Simulation summary

Calculations on calcium diiodide [Pnnm] (+0.8% strain applied along the [010] axis) with DFT (PBEsol) yield a ΔE vs. the undeformed cell of 0.128 meV per atom and an applied uniaxial stress (σ > 0 for tension) of 0.129 GPa. Calculations on K6ZnS4 [P63mc] (-0.75% strain applied along the [11-20] axis) with DFT (PBEsol) yield a ΔE vs. the undeformed cell of 0.190 meV per atom and an applied uniaxial stress (σ > 0 for tension) of -0.258 GPa. With PET-OMat-S (machine-learned potential), we obtain for rutile-type nickelous fluoride (under biaxial strain of +0.8% in the (001) plane) a ΔE vs. the undeformed cell of 0.779 meV per atom and an avg. in-plane stress (+ = tension) of 1.346 GPa. With rigid-ion Morse (force field), we obtain for SrCaZrTiO6 [P4/n] (+2.4% axial strain along [110] at fixed cross-section) a ΔE vs. the undeformed cell of 5.853 meV per atom and an applied uniaxial stress (σ > 0 for tension) of 5.906 GPa.